First-principles data

## diamond-cubic germanium (space group Fd-3m), phosphorus–tin defect pair (P_Ge–Sn_Ge), at the measured lattice, charge +1, atom: Ge with 1 P at 2.41 Å and 3 Ge at 2.45 to 2.47 Å, 2.4 Å from the defect
r2SCAN ΔSCF results
remark: such values missed their lab check; one k-point can split like atoms by about 0.3 eV
core-level Ge 2p binding-energy shift (relative to the perfect crystal): 0.60 eV
initial-state part of the Ge 2p shift (relative to the perfect crystal): 0.56 eV
final-state (screening) part of the Ge 2p shift (relative to the perfect crystal): 0.04 eV

## Si0.5Ge0.5 biaxially strained to match the underlying Si(001) substrate, Ge atom (bonded to 2 Ge at 2.46 Å and 1 Si at 2.46 Å; 3.6 Å from the defect's centre; 4.7 Å into the Si0.5Ge0.5 from the interface) at a Si vacancy (charge -2; 2.1 Å into the Si0.5Ge0.5 from the interface) in a stack
PBEsol ΔSCF on HSE06 geometries results
remark: atoms' shifts narrowly missed their lab check; one small model of the interface
core-level Ge 2p binding-energy shift (relative to the same atom without the defect): -0.83 eV
initial-state part of the Ge 2p shift (relative to the same atom without the defect): -0.75 eV
final-state (screening) part of the Ge 2p shift (relative to the same atom without the defect): -0.08 eV